Computed values

Calculations on lead incorporated on the antimony sublattice (Pb$_{Sb}$) in Sc$_4$CSb$_2$ in I4/mmm (1 out of 10) with PBEsol yield a density of states within about 0.4 eV of the Fermi level of 0.708 states/eV per atom.
Calculations on a neutral Ti vacancy (site 1 of 2) in Ti4AlC2S in P-6m2 (32-atom cell, from the pure elements) with optB88-vdW (remark: doubtful: it includes the strain energy of another functional's geometry) yield a formation energy of 4.66 eV.
Calculations on carbon incorporated on the boron sublattice (C$_{B}$) in Rb$_2$B$_2$Se$_7$ in P$\bar{1}$ (1 out of 8) with HSE06 yield a substitution energy of 3.70 eV.
Calculations on the (11-20) surface of AlTiSiN in P63mc (5.7 Å film) with r2SCAN (remark: doubtful: a label or description may not fit the structure that was computed) yield a distance between the film's outermost nuclei of 4.886 Å.
With PET-OMat-S (machine-learned potential), we obtain for zirconium incorporated on the titanium sublattice (Zr$_{Ti}$) in TiIrGe in P6$_3$/mmc (1 out of 12) a substitution energy of -0.15 eV.
With PBEsol+DMFT, we obtain for Al$_4$TiGeO$_{10}$ in Amm2 a largest lasting moment of a d shell in the paramagnet of 0.059 μB and a largest instantaneous moment of a d shell of 1.171 μB.
Calculations on TiW$_3$ in Immm with r2SCAN yield a lattice constant a of 3.158 Å, a lattice constant b of 4.448 Å, a lattice constant c of 9.021 Å, a density of 15.71 g/cm³, a mean distance to the nearest neighbour of 2.713 Å and a shortest distance between two atoms of 2.708 Å.
Calculations on mercury incorporated on the lithium sublattice (Hg$_{Li}$) in LiAlPb$_2$O$_6$ in R3 (1 out of 4) with PET-MAD-S 1.6 (machine-learned potential) yield a substitution energy of 3.58 eV.
Measurements on Ni2B (I4/mcm) find a band gap of 0 eV (metallic, no gap). With r2SCAN+rVV10, we obtain for Ni2B in Pnma a calculated band gap of 0.00 eV.
Experimentally, bulk Ta2N (phase not stated) has a band gap of 0 eV (metallic, no gap). With PBEsol, we obtain for the (11-20) surface of Ta2N in P-31m (5.3 Å film) a calculated band gap of 0.00 eV.
With r2SCAN+SOC, we obtain for a (100)-oriented surface of HfVGe in P4/nmm (7.3 Å thick layer) a density of states within about 0.2 eV of the Fermi level of 0.874 states/eV per atom.
With r2SCAN, we obtain for a (100)-oriented surface of In$_4$GaP$_3$As$_2$ in Imm2 (8.3 Å thick layer) an ionization energy of 5.36 eV.
With HSE06, we obtain for a neutral germanium antisite on the titanium site (Ge$_{Ti}$) (11-fold site) in Ti$_5$Ge$_2$Sb in I4/mcm (relative to the pure elements, supercell of 32 atoms) (remark: doubtful: it includes the strain energy of another functional's geometry) a formation energy of 1.81 eV.
With MS1, we obtain for a neutral nitrogen-site vacancy (V$_{N}$) (next to 4 Al) in AlBN$_2$ in P$\bar{4}$m2 (relative to the pure elements, supercell of 32 atoms) (remark: doubtful: it includes the strain energy of another functional's geometry) a formation energy of 4.90 eV.
With r2SCAN+SOC, we obtain for sulfur incorporated on the selenium sublattice (S$_{Se}$) (site 2 of 8) in V$_9$Se$_8$ in P1 (1 out of 16) a density of states within about 0.4 eV of the Fermi level of 0.603 states/eV per atom.
Calculations on AuGaSe$_2$ in P4$_2$/m with SevenNet-0 (machine-learned potential) yield a volume of 34.2 Å³ per atom.
Calculations on the (110) surface of Cu4As in I4/m (12.3 Å film) with r2SCAN+D3(BJ) yield a work function of 4.11 eV.
With HSE06, we obtain for Nb$_8$Sn in I4/mmm a density of states within about 0.2 eV of the Fermi level of 0.874 states/eV per atom.
With HSE06, we obtain for Ga$_5$AlAs$_2$Sb$_4$ in Pm a formation energy of -0.31 eV per atom.
With PBEsol, we obtain for a (10$\bar{1}$0)-oriented surface of Mg$_6$In$_2$Ga in P$\bar{6}$2m (6.9 Å thick layer) (remark: doubtful: the k-mesh, or the interpolation on it, may be too coarse) a density of states within about 0.2 eV of the Fermi level of 0.281 states/eV per atom.
Calculations on gallium incorporated on the tin sublattice (Ga$_{Sn}$) (site 2 of 2) in ZrNbSn$_2$S$_8$ in Pm (1 out of 8) with r2SCAN+D3(BJ) (remark: doubtful) yield a substitution energy of -0.40 eV.
Calculations on CsRbIn$_2$As$_2$O in Cm with HSEsol yield a calculated band gap of 1.50 eV.
With HSE12, we obtain for a (001)-oriented surface of HfCrAl$_4$ in Pmma (13.1 Å thick layer) a magnetic moment of 0.52 μB per atom.
With PBEsol, we obtain for a (001)-oriented surface of SrH$_4$N$_2$ in I4$_1$/amd (5.5 Å thick layer) an electron affinity of 1.65 eV.
Calculations on a 2D slab of Ag$_2$RhBr$_6$ in P$\bar{3}$1m (thickness of 2 layers) with mBEEF yield a work function of 6.70 eV.
With HSE06, we obtain for ZnHgGe$_2$P$_3$As in P1 an electron effective mass of 0.09 electron masses.
Measurements on HfO2 (phase not stated) find an electron affinity of 2.7 eV. With PBEsol, we obtain for a (010)-oriented surface of orthorhombic-I hafnium dioxide (15.0 Å thick layer) an electron affinity of 3.32 eV.
With PBEsol, we obtain for AgLi$_2$AsTe$_4$ in I$\bar{4}$2m a volume of 29.3 Å³ per atom.
Calculations on aluminum incorporated on the zinc sublattice (Al$_{Zn}$) in BaZnGe$_3$ in I4mm (1 out of 5) with BEEF-vdW (remark: doubtful: it includes the strain energy of another functional's geometry) yield a substitution energy of 0.08 eV.
Calculations on AgCu$_4$AuSn$_2$ in Amm2 with PBEsol yield a density of states within about 0.4 eV of the Fermi level of 0.265 states/eV per atom.
Calculations on Zn substituting for In (site 1 of 2) in HgIn2Se2Te2 in C2 (1 in 10) with PBEsol yield a substitution energy of 0.63 eV.
With PBEsol+SOC, we obtain for MnPtSe4 in C2/m (remark: not the ground state) a magnetic moment of 0.49 μB per atom.